DFT results

DFT (r2SCAN) run on Sr2AlNbO6 in Fm-3m, +3% uniaxial strain along [111] finished: volume = 12 Å³ per atom